Calculated properties

O vacancy with Mg in place of Hf beside it near the interface of amorphous HfO2 on amorphous In2O3, 0.0 angstroms inside the HfO₂ (amorphous) from interface 1
functional: r2SCAN
remark: one site in one model; a metastable level in HSE06; the same calculation in HSE06 missed its lab check
Fermi level above the amorphous In₂O₃ VBM at which charge states +2 and +1 have equal formation energy: 0.60 eV
Fermi level above the amorphous In₂O₃ VBM at which charge states +1 and 0 have equal formation energy: 0.40 eV